| Formula | Method | Remark | Result |
|---|---|---|---|
| Al(100) (Fm3̄m) on a Ca₄Al₆O₁₃(100) (I4̄3m) substrate | r2SCAN+rVV10 with HSE06 band edges | this method failed a lab check: a barrier's change between two metals on one substrate | electron barrier 1.90 eV; hole barrier 3.70 eV |
| Ta(111) (Im3̄m) on a La₂O₂Se(0001) (P3̄m1) substrate | r2SCAN+rVV10 with HSE06 band edges | this method failed a lab check: a barrier's change between two metals on one substrate | electron barrier 0.805 eV; hole barrier 2.46 eV |
| amorphous Sn0.8Si0.2O2 on 4H-SiC | r2SCAN with hybrid band edges | a learned potential made the glass; this method failed a lab check: barrier for electrons | electron barrier -1.33 eV |
| CuAl₂(110) (I4/mcm) on a MgF₂(101) (P4₂/mnm) substrate, fit 2 | r2SCAN+rVV10 with HSE06 band edges | this method failed a lab check: a barrier's change between two metals on one substrate | electron barrier 2.75 eV; hole barrier 6.88 eV |
| Mg/InP(001) interface | r2SCAN with HSE06 band edges | this method failed a lab check: a barrier's change between two contacts on one III–V crystal; this method failed a lab check: a barrier's change between two nitrides or other such compounds on Si or Ge | electron barrier -0.00540 eV; hole barrier 1.34 eV |
| Fd-3m LaRu2(110) on R-3 MgTiO3(01-12) | r2SCAN+rVV10 with HSE06 band edges | this method failed a lab check: a barrier's change between two metals on one substrate | electron barrier 0.989 eV; hole barrier 4.28 eV |
| CuAl(112̄) (C2/m) on a TiO₂(110) (P4₂/mnm) substrate | r2SCAN+rVV10 with HSE06 band edges | this method failed a lab check: a barrier's change between two metals on one substrate | electron barrier 0.379 eV; hole barrier 3.00 eV |
| amorphous Al0.7Zn0.3O0.98N0.25 on GaN | r2SCAN with hybrid band edges | a learned potential made the glass; this method failed a lab check: barrier for electrons | electron barrier 1.40 eV |
| Tm/BAs(001) interface | r2SCAN with HSE06 band edges | this method failed a lab check: a barrier's change between two contacts on one III–V crystal; this method failed a lab check: a barrier's change between two nitrides or other such compounds on Si or Ge; 4f levels left out | electron barrier 0.986 eV; hole barrier 0.775 eV |
| CuAu(101) on HfSiO4(100) (zircon structure) | r2SCAN+rVV10 with HSE06 band edges | - | electron barrier 2.73 eV |
| ScGe(010) (Cmcm) on an AlSb(100) (F4̄3m) substrate | r2SCAN+rVV10 with HSE06 band edges | this method failed a lab check: a barrier's change between two metals on one substrate | electron barrier 1.04 eV; hole barrier 0.513 eV |
| P63/mmc PtSn(10-11) on Fm-3m MnO(100) | r2SCAN+rVV10 with HSE06 band edges | this method failed a lab check: a barrier's change between two metals on one substrate | electron barrier 1.47 eV; hole barrier 1.54 eV |